| Crystal | Space group | Method | Result |
|---|---|---|---|
| Li2Al2Si3O10·2H2O | Fdd2 | r2SCAN | electron mass (along c) 0.53 m_e; electron mass (along a) 0.55 m_e; electron mass (along b) 0.55 m_e |
| MgAlBO4 | Pnma | r2SCAN | electron mass (along b) 0.45 m_e; electron mass (along a) 0.46 m_e; electron mass (along c) 0.52 m_e |
| NaAgGeBr4 | Imma | r2SCAN+rVV10 | electron mass (along b) 0.29 m_e; electron mass (along a) 0.71 m_e; electron mass (along c) 0.90 m_e |
| C38H30CuN4O4 | P-1 | r2SCAN+rVV10 | electron mass (at 8° from b) 39 m_e |
| RbNpN2 | C2/m | r2SCAN | electron mass (at 5° from [101]) 1.1 m_e; electron mass (at 3° from [10−1]) 2.2 m_e; electron mass (along b) 2.7 m_e |
| SnSbAsSe | R3m | r2SCAN+rVV10 | electron mass (in the ab plane) 0.29 m_e; electron mass (along c) 0.54 m_e |
| Hg2SiF6 | P-1 | r2SCAN+rVV10 | electron mass (at 4° from b) 0.87 m_e; electron mass (at 16° from the normal to the bc plane) 4.4 m_e; electron mass (at 15° from the normal to the ab plane) 18 m_e |
| Li5Ca9(BO3)7F2 | P1 | r2SCAN | electron mass (at 2° from the normal to the bc plane) 0.44 m_e; electron mass (at 15° from the normal to the ab plane) 0.73 m_e; electron mass (at 15° from b) 0.74 m_e |
| NaSrAs | P-62m | r2SCAN+rVV10 | electron mass (in the ab plane) 0.20 m_e; electron mass (along c) 0.15 m_e |
| Rb2SrCl4 | Pbam | r2SCAN+rVV10 | electron mass (along c) 0.46 m_e; electron mass (along a) 0.51 m_e; electron mass (along b) 0.54 m_e |
| C10H17N3PbS2 | P-1 | r2SCAN+rVV10 | electron mass (at 7° from [1−1−1]) 0.49 m_e; electron mass (at 20° from [11−1]) 1.6 m_e; electron mass (at 7° from [1−11]) 1.9 m_e |
| Ag3Al2F9 | R-3c | r2SCAN | electron mass (in the ab plane) 0.50 m_e; electron mass (along c) 0.53 m_e |
| Rb5GaCl6 | C2/m | r2SCAN+rVV10 | electron mass (at 4° from a) 1.1 m_e; electron mass (along b) 1.2 m_e; electron mass (at 4° from the normal to the ab plane) 2.3 m_e |
| C12H12AgN3O5 | P-1 | r2SCAN+rVV10 | electron mass (at 16° from a) 4.2 m_e; electron mass (at 5° from [1−1−1]) 8.1 m_e; electron mass (at 24° from the normal to the ac plane) 37 m_e |
| SbP5 | Cm | r2SCAN+rVV10 | electron mass (at 3° from c) 0.18 m_e; electron mass (along b) 0.80 m_e; electron mass (at 3° from the normal to the bc plane) 1.2 m_e |
| YInS3 | R-3 | r2SCAN | electron mass (in the ab plane) 0.60 m_e; electron mass (along c) 10 m_e |
| Li2MnTi2S6 | C2/m | r2SCAN | electron mass (along a) 0.66 m_e; electron mass (along b) 0.79 m_e; electron mass (normal to the ab plane) 1.6 m_e |
| Na3Li3MnCl8 | R-3m | r2SCAN+U | electron mass (in the ab plane) 16 m_e; electron mass (along c) 25 m_e |
| CaEu2(BO3)2 | C2/m | r2SCAN | electron mass (at 4° from the normal to the ab plane) 0.60 m_e; electron mass (at 4° from a) 0.79 m_e; electron mass (along b) 0.94 m_e |
| AgCuNp2O8 | P-1 | r2SCAN | electron mass (at 14° from [1−10]) 3.3 m_e; electron mass (at 16° from [110]) 9.7 m_e |
| CsRbSeO3 | P-3m1 | r2SCAN | electron mass (in the ab plane) 1.7 m_e; electron mass (along c) 3.0 m_e |
| AgInP2Se6 | P-31c | r2SCAN+rVV10 | electron mass (in the ab plane) 0.19 m_e; electron mass (along c) 0.32 m_e |
| C15H12N2O4S | P-1 | r2SCAN+rVV10 | electron mass (at 13° from [1−10]) 14 m_e; electron mass (at 20° from [111]) 16 m_e; electron mass (at 21° from [11−1]) 26 m_e |
| Li3Ni4SbO8 | C2/m | r2SCAN+U | electron mass (at 10° from c) 0.47 m_e; electron mass (along b) 0.48 m_e; electron mass (at 10° from the normal to the bc plane) 0.52 m_e |
| Ti2Pd2InSb | I-42d | r2SCAN | electron mass (in the ab plane) 1.2 m_e; electron mass (along c) 1.0 m_e |
| Sr3Sc2MoO9 | C2/m | r2SCAN | electron mass (at 9° from c) 1.4 m_e; electron mass (along b) 2.2 m_e; electron mass (at 9° from the normal to the bc plane) 4.5 m_e |
| C9H9BN6O3 | P63/m | r2SCAN+rVV10 | electron mass (in the ab plane) 1.4 m_e; electron mass (along c) 3.3 m_e |
| Ba3SnS4 | Pmm2 | r2SCAN+rVV10 | electron mass (along c) 0.29 m_e; electron mass (along a) 0.60 m_e |
| Li4GaRh3O8 | R-3m | r2SCAN | electron mass (in the ab plane) 1.0 m_e; electron mass (along c) 1.9 m_e |
| Ca9Y3Co4O24 | P1 | r2SCAN+U | electron mass (along [1−10]) 3.4 m_e |
| lithium tetrahydroberyllate (Li2BeH4) | P21/c | r2SCAN | electron mass (at 23° from a) 0.46 m_e; electron mass (along b) 0.79 m_e; electron mass (at 16° from [101]) 1.2 m_e |
| TlAg2InBr6 | R3 | r2SCAN+rVV10 | electron mass (in the ab plane) 0.82 m_e; electron mass (along c) 2.0 m_e |